Simulation summary

formula	space group	system	theory	remark	result
TaNb10	C2/m	(100) surface, 16.2 Å film	PET-MAD-S 1.6 (machine-learned potential)	-	surface energy 2.4 J/m2
wurtzite-derived MgGeN₂	-	Ag-on-Mg substitution (Ag(Mg)), 1 in 8	mBEEF	-	net spin moment of the cell 1 μB; largest spin moment on one atom 0.288 μB
TiMoN₂(10-10) surface	#164	7.4 Å film	GGA-PBEsol	-	density of states within about 0.2 eV of the Fermi level 0.560 states/eV per atom
CaCu₆O₈	#225	N-on-O substitution (N(O)), 1 in 32	r²SCAN	-	substitution energy 3.5 eV
PbCd₃S₄	#6	As-on-S substitution (As(S)) (next to 3 Cd), 1 in 16	HISS	doubtful	computed widest gap near the Fermi level 0.950 eV
In5PAs4	I4/mmm	(100) surface, 6.0 Å film	GGA-PBEsol	-	surface energy 0.8 J/m2
Ni₂AgIn	#187	-	HSEsol	-	density of states within about 0.4 eV of the Fermi level 0.456 states/eV per atom
LaSc₂In₃	#123	Ti-on-Sc substitution (Ti(Sc)), 1 in 8	r²SCAN	-	substitution energy 1.0 eV
GaB₂P₃	#44	-	GGA-PBEsol	-	electron effective mass 0.32 m_e
KNbO3	Pm	As substituting for Nb, 1 in 8	GGA-PBEsol	-	substitution energy 6.3 eV
Pb₃SnSSe₃	#25	neutral native S interstitial (Sᵢ), 32-atom cell, from the pure elements	LDA	-	formation energy 1.3 eV
Pd₂Au₆Al(110) surface	#12	8.7 Å film	PET-OMat-S (machine-learned potential)	-	surface energy 1.0 J/m2
PdZnF₄	#82	neutral native F interstitial (Fᵢ), 24-atom cell	EV93	-	net spin moment of the cell 0.999 μB; largest spin moment on one atom 0.314 μB
MoRu₆Co₃	#156	Au-on-Ru substitution (Au(Ru)) (site 4 of 6), 4.17% Au	GGA-PBEsol	-	lattice constant a 2.669 Å; lattice constant c 20.78 Å; mean distance from the doped site to its 12 nearest neighbours 2.687 Å; change in volume per atom 0.655 %
RhAu₄(101) surface	#87	10.2 Å film	HSEsol	doubtful: it includes the strain energy of another functional's geometry	surface energy 1.6 J/m2
KCoCl₃	-	film, in (10-10) orientation,, about 12 Å thick (on the ordered crystal's own axes)	HSE	doubtful	computed band gap 3.7 eV